Computed values

| Compound | System | Method | Remark | Result |
|---|---|---|---|---|
| nitrogen vacancy (V_N) in the vicinity of the Al2O3/Al0.25Ga0.75N(0001) interface | interface 2: N-polar Al0.25Ga0.75N(000-1) against Al2O3, site 6.1 Å into Al0.25Ga0.75N with 1 Al and 3 Ga neighbours | HSE06 | one site in one model; this method missed its lab check | vertical charge transition level above the Al0.25Ga0.75N VBM (charge +1 → 0) 4.04 eV; reorganization energy in the final charge state, q = +1 → 0 0.71 eV; vertical charge transition level above the Al0.25Ga0.75N VBM (charge 0 → +1) 2.49 eV; reorganization energy in the final charge state, q = 0 → +1 0.83 eV; mass-weighted structural difference between the equilibrium geometries in charge states +1 and 0 2.9 amu^½ Å |
| H interstitial at Si3N4/polar Al0.25Ga0.75N interfaces | 1.2 Å into the Al0.25Ga0.75N from interface 1, the metal face, (0001), of Al0.25Ga0.75N against Si3N4, bonded to 1 N at charge +1, bonded to 2 Al + 1 Ga at charge -1 | HSE06 | one site in one model; a metastable level; the H stays a proton, with its electrons on the stack's own atoms; its depth differs with its charge; this method missed its lab check; includes rebonding | vertical charge transition level above the Al0.25Ga0.75N VBM (charge 0 → -1) 4.28 eV; reorganization energy in the final charge state, q = 0 → -1 1.92 eV; vertical charge transition level above the Al0.25Ga0.75N VBM (charge -1 → 0) 1.00 eV; reorganization energy in the final charge state, q = -1 → 0 1.36 eV; mass-weighted structural difference between the equilibrium geometries in charge states 0 and -1 9.5 amu^½ Å |